{"compound": "aqueous Ge-Si scission with F⁻ as the etching species (GeHF2-SiH3 cluster for SiGe)", "system": "3 additional explicit waters, etchant concentration 1 mol/L, associative mechanism, alternative to the lowest-energy path located", "method": "PBE0-D3(BJ)/SMD//B3LYP-D4", "remark": "this method missed its lab check; rough, as a constrained structure stands in for a saddle; ωB97M-V's barriers for Ge and SiGe are far above those from measured etch rates", "Gibbs free energy of activation ΔG‡ at 25 °C for the greatest climb from the reactants or any previously reached minimum [kJ/mol]": 150.2}
{"compound": "model SiOCH: methylated a-SiO2, 2.8 Si-CH3 nm⁻², 1.4 OH nm⁻²", "system": "reaction O-H* + Ru(acac)2(CO)2 → O-Ru(acac)(CO)2* + Hacac (Ru(acac)2(CO)2 = bis(acetylacetonato)dicarbonylruthenium) at a full inhibitor layer of bis(dimethylamino)dimethylsilane (bound by SiMe2(NMe2)2 + H* → SiC4H12N* + C2H7N; 0.7 per nm²), lateral cell area: 1.45 nm²", "method": "rev-vdW-DF2//r2SCAN+rVV10", "remark": "not checked against measurements; one patch of a glass that a learned potential made; the slab may have a lower form", "ΔE, separated reactants → adsorbed products [eV]": 0.41, "ΔEr for non-interacting reactants going to non-interacting products [eV]": 1.50}
{"compound": "baddeleyite-type hafnium(IV) oxide", "system": "Li at an interstitial site (Li_{i}), total magnetic moment 0 μB for q = +1 and 1 μB for q = 0", "method": "HSE06 hybrid DFT", "remark": "one charge is never the lowest (negative U)", "mass-weighted structural difference ΔQ = (Σ mi ΔR_i²)^½ between charge states +1 and 0 [amu^½ Å]": 2.29, "max. atomic displacement, +1/0 [Å]": 0.19}
{"compound": "polar Pca2₁ Hf0.5Zr0.5O2 containing Y on 6.25% of cation sites together with compensating O-site vacancies on 1.56% of O sites", "system": "(001) film, -3% epitaxial strain, one Hf15Zr15Y2O63 SQS supercell", "method": "r2SCAN+rVV10", "remark": "not checked against measurements", "εr^S (static, mean)": 21.3, "ε⊥ (static, normal to the film plane, fixed strain)": 24.5, "average ion-clamped dielectric constant ε∞": 4.84, "static relative permittivity εr along the long axis a at constant strain": 18.1, "εb at fixed strain (static)": 21.2, "static dielectric constant along the polar c axis at fixed strain": 24.5}